Simulation summary

| Formula | Case | Functional | Remark | Result |
|---|---|---|---|---|
| an O vacancy with added 2 H near the interface of amorphous Al2O3 on amorphous InGaZnO4 | 2.0 Å into the amorphous Al2O3 from interface 1 | HISS | one site in one model; a lower structure may be missing; the passivant doesn't stay bonded at the defect; includes a wider rearrangement of the stack; an unsure charge correction; its depth differs with its charge; not checked against measurements | binding energy against dissociation into 2 free H atoms (positive = bound), at EF = EV of amorphous InGaZnO4 11.43 eV; energy required to remove 2 H as free atoms, with EF at the mid-gap of amorphous InGaZnO4 7.88 eV |
| Ga vacancy decorated with 2 H near the a-HfO2/a-InGa3Zn2O8 heterointerface | distance from interface 1 into the amorphous InGa3Zn2O8: 3.0 Å | HSE06 | one site in one model; includes a wider rearrangement of the stack; the passivant doesn't stay bonded at the defect; an unsure charge correction; not checked against measurements | energy required to remove 2 H as free atoms, with EF at the mid-gap of amorphous InGa3Zn2O8 8.87 eV |
| missing O atom with 2 H atoms added, near the boundary of amorphous SiO2 on amorphous InGaZnO4 | distance from interface 2 into the amorphous InGaZnO4: 0.7 Å | HISS | one site in one model; not checked against measurements | total binding energy with respect to 2 isolated H atoms (positive = stable), with the charge state held at 0 5.56 eV |
| O vacancy with 2 added H atoms near the amorphous Al2O3/bixbyite In2O3(001) interface | in bixbyite In2O3, 7.3 Å from interface 1 | HSE06 | one site in one model; not checked against measurements | total binding energy with respect to 2 isolated H atoms (positive = stable), with the charge state held at +2 4.91 eV; binding energy (positive if bound) relative to 2 free H atoms (Fermi level at the CBM of bixbyite In2O3) 4.91 eV |
| Zn vacancy decorated with 2 H near the a-Al2O3/a-InGaZn4O7 heterointerface | distance from interface 1 into the amorphous InGaZn4O7: 2.4 Å | HSE06 | one site in one model; includes a wider rearrangement of the stack; not checked against measurements | total binding energy with respect to 2 isolated H atoms (positive = stable), with the charge state held at 0 10.39 eV; binding energy against dissociation into 2 free H atoms (positive = bound), at EF = EV of amorphous InGaZn4O7 10.68 eV; energy required to remove 2 H as free atoms, with EF at the mid-gap of amorphous InGaZn4O7 9.21 eV; Eb relative to 2 free H atoms (positive if bound), EF at the CBM of a-InGaZn4O7 6.74 eV |